Calculated properties

## Ba3Sc2O5Te (space group P4/mmm), at 300 K
r2SCAN meta-GGA results
median phonon group velocity (heat-carrying modes, minimum-κ direction): 1.8 km/s
median τ of heat-carrying phonons along the direction of lowest κ: 20 ps

## orthorhombic strontium erbium oxide SrEr2O4 (space group No. 62), T/K = 300
r2SCAN meta-GGA results
median phonon group velocity (heat-carrying modes, minimum-κ direction): 2.0 km/s
median τ of heat-carrying phonons along the direction of lowest κ: 17 ps

## rhombohedral SnP2S6 (space group No. 146), T/K = 600
r2SCAN+rVV10 results
median group velocity of heat-carrying phonons along the direction of highest thermal conductivity: 2.3 km/s
median lifetime of heat-carrying phonons along the direction of highest thermal conductivity: 11 ps

## tetragonal tantalum selenide Ta2Se (space group No. 129), T/K = 300
r2SCAN+rVV10 results
median phonon group velocity (heat-carrying modes, minimum-κ direction): 1.3 km/s
median τ of heat-carrying phonons along the direction of lowest κ: 110 ps